Simulation summary

Al on Ga's site next to Mg on Ga's site in wurtzite GaN (P63mc) (charge -1, atom: Mg with 4 N at 2.03 to 2.04 Å, part of the defect) was studied in r2SCAN ΔSCF (remark: such values missed their lab check, which had only other elements; the frozen core may make Mg's shifts 10 to 20% too large), where its core-level Mg 2p binding-energy shift (relative to Mg on Ga's site at charge -1) equals 0.05 eV, its initial-state part of the Mg 2p shift (relative to Mg on Ga's site at charge -1) equals 0.04 eV and its final-state (screening) part of the Mg 2p shift (relative to Mg on Ga's site at charge -1) equals 0.01 eV.
Within r2SCAN+rVV10//rev-vdW-DF2, BH$_{3}$* decomposition to BH$_{2}$* and H* on the (10$\bar{1}$5) face of ruthenium carrying 1.8 acetylacetonate groups per square nanometer (1.69 nm² cell, acac: acetylacetonate) (remark: the same calculation in rev-vdW-DF2 missed its lab check on clean surfaces' barriers; the barrier may be too high, as the path starts above the reactants' lowest state) is found to have an activation barrier from the adsorbed reactant of 0.39 eV and a reverse activation barrier from the separately adsorbed products of 1.25 eV.
An O atom (neighbours In at 2.07 Å (which has 5 O), In at 2.08 Å (5 O), In at 2.08 Å (6 O)) in amorphous indium-zinc oxide (5:1 In:Zn) (no defects, quench #6) was studied in r2SCAN ΔSCF (remark: not checked against measurements; a learned potential made the glass), where its core-level O 1s binding-energy shift (relative to its element's mean in the defect-free film) equals -0.16 eV.
Within HISS, an In vacancy with added 2 H near the interface of amorphous HfO2 on amorphous In2O3 (0.8 Å into the amorphous In2O3 from interface 1) (remark: one site in one model; includes a wider rearrangement of the stack; involves a charge at which the stack's own anions bond to each other; the same calculation in HSE06 missed its lab check) is found to have a transition level above valence band of amorphous In2O3 (+4/+3) of 1.39 eV, a transition level above valence band of amorphous In2O3 (+3/+1) of 1.61 eV and a transition level above valence band of amorphous In2O3 (+3/0) of 1.74 eV.
Within DD-PBE0 on HSE06 geometries, Ga on Al's site next to a vacancy of Al in α-Al2O3 (R-3c) (charge -1, spin 1, about C1 symmetry, nucleus: Al with 6 O at 1.83 to 1.96 Å, 1.87 Å from the atom with the most spin) is found to have a quadrupole coupling eQVzz/h of ²⁷Al of -2.12 MHz and a net spin on the atom (in its Voronoi cell) of -0.007 electrons.
The etch step *Ta + *OH + HCl(g) + H2O(g) → *Ta-Cl + H2O(g) + H2O(g) (HCl turning OH into H2O, with H2O as the proton's relay) on amorphous Ta2O5 with 4.7 OH per nm² (at a site with one Ta that starts bonded to O at 1.90, O at 1.90, O at 1.90, O at 2.04, O at 2.09 and O at 2.10 Å, 1.27 nm² cell) was studied in r2SCAN+rVV10 (remark: one patch of a glass that a learned potential made; the surface is metastable, as it has a lower form), where its highest occupied level of the slab (before the step, relative to vacuum) equals -6.64 eV, its lowest unoccupied level of the slab (before the step, relative to vacuum) equals -2.91 eV, its highest occupied level of the slab (after the step, with any gaseous product gone, relative to vacuum) equals -6.71 eV and its lowest unoccupied level of the slab (after the step, with any gaseous product gone, relative to vacuum) equals -3.49 eV.
Within harmonic transition-state theory on rev-vdW-DF2, the reaction Al(CH3)(Cp)* → Al(CH3)* + (Cp)* on Al/Cu-terminated η2-CuAl(001) (axes b < c < a) (remark: this method missed its lab check on barriers; the saddle has no imaginary mode on a rigid slab) is found to have a log10 of the forward rate constant in s⁻¹ (200 °C) of 12.0, a log10 of the forward rate constant in s⁻¹ (300 °C) of 12.2, a log10 of the forward rate constant in s⁻¹ (400 °C) of 12.3 and a log10 of the backward rate constant in s⁻¹ (300 °C, per site at unit coverages) of 7.8.
A surface Ru atom (bonded to 6 Al and 4 Ru, and to Mg of the adsorbate; level with the adsorbate-free surface's top heavy atom; one of 2 alike) beside intact adsorbed MgCp2 on pristine RuAl (110) facet (θ = 1.00 nm⁻²) was studied in r2SCAN ΔSCF on r2SCAN+rVV10 geometries (remark: its lab check passed, but had no case like this; partly dissociated, with a bond stretched by over 18%; its calibration, in a metal, may not carry over; at best metastable, as a reacted form is lower), where its core-level Ru 3d5/2 binding energy (from the Fermi level, calibrated to one measured line) equals 278.55 eV.
Within r2SCAN, diffusion of the pair of substitutional Mn and a vacancy on Al sites along the Σ5 (310)[001] symmetric tilt grain boundary in CsCl-type IrAl (remark: not checked against measurements; a path might leave an antisite behind) is found to have a migration barrier (along [1-30]) of 4.50 eV, a migration barrier in the easiest direction minus the bulk's of -1.82 eV and a migration barrier in the easiest direction minus the bulk's, plus the segregation energy of -1.42 eV.
the gas-phase ligand exchange PtH(MeCp)(CH3)2 + BH3 → PtH2(MeCp)(CH3) + BH2CH3 was studied in ωB97X-D3(BJ), where its reaction entropy at 298 K and 1 bar equals 17.4 J/(mol K) and its zero-point contribution to the reaction enthalpy equals 2.3 kJ/mol.
The Si-Si pair (Si$_{\mathrm{Ga}}$–Si$_{\mathrm{Ga}}$) in 3C-GaP (charge +1, spin 1/2, about C2v symmetry, nucleus: Ga with 4 P at 2.35 to 2.39 Å, 3.78 Å from the atom with the most spin, mean of 4 alike) was studied in r2SCAN on HSE06 geometries, where its net spin on the atom (in its Voronoi cell) equals 0.003 electrons.
Within DD-PBE0 + transition-state theory with r2SCAN prefactors, H interstitial in amorphous In-Ga-Zn-O (In:Ga:Zn = 10:1:1) (realization no. 2 of the 177-atom cell) (remark: a learned potential made the glass; the activation energy is too high, to judge by measurements) is found to have a log10 of the defect's diffusivity in cm²/s (charge +1, at 100 °C) of -19.7, a log10 of the defect's diffusivity in cm²/s (charge +1, at 200 °C) of -15.8, a log10 of the defect's diffusivity in cm²/s (charge +1, at 300 °C) of -13.2 and a log10 of the defect's diffusivity in cm²/s (charge +1, at 400 °C) of -11.4.
Within transition-state theory on rev-vdW-DF2//r2SCAN+rVV10, the reaction O-H* + VOCl3 → O-VCl3(OH)* (addition across a double bond) on α-cristobalite SiO$_{2}$(101) surface with a single-silanol density of 4.9 nm⁻² (lateral cell area of 1.63 nm²) (remark: not checked against measurements; a lower path may exist) is found to have a log10 of the rate constant of crossing the barrier in s⁻¹ (from the adsorbed state, 300 °C) of 4.3 and a log10 of the rate constant of crossing the barrier in s⁻¹ (from the adsorbed state, 400 °C) of 5.4.
Within r2SCAN, an In atom (bonded to 5 O and 1 H; to 6 O without the defect; 2.10 Å from the defect) at interstitial H (charge -1; as H on metal; nearest metals Ga at 1.7 Å, In at 2.1 Å, In at 2.1 Å, In at 2.9 Å and Ga at 3.2 Å) in amorphous In-Ga-Zn oxide (In:Ga:Zn = 3:2:1) (remark: such values missed their lab check, which had only other elements; a learned potential made the glass; usually not the lowest form at this charge) is found to have a quadrupole coupling C_Q of ¹¹⁵In of 224 MHz and a field-gradient asymmetry η of 0.59.
A Fe-on-Ti substitution (Fe$_{\mathrm{Ti}}$) in TiB$_{2}$ (P6/mmm) was studied in optB86b-vdW on r2SCAN geometries (remark: not checked against measurements; may not be converged with the cell's size), where its solution energy (against bulk Fe and bulk Ti) equals 3.70 eV.
a shorted capacitor of tetragonal (P42/nmc) Hf0.5Zr0.5O2 (100) between RuAl(110) electrodes (8 cation planes thick, ordered alloy, clamped to the polar phase's lattice, pseudocubic indices, fourfold axis in the plane along the polar phase's long axis, CsCl-type RuAl strained to fit the film, abrupt single-domain model, at the wider of its two interfaces) was studied in r2SCAN+rVV10 (remark: not checked against measurements), where its distance from the film's outermost cations to the electrode's first plane equals 2.56 Å, its buckling of the electrode's first plane equals 0.53 Å, its Bader charge of the nearer half of the electrode equals 2.61 e/nm², its mean Bader charge of the film's outermost O equals -1.41 e and its greatest height of the film's O beyond its outermost cations equals 1.47 Å.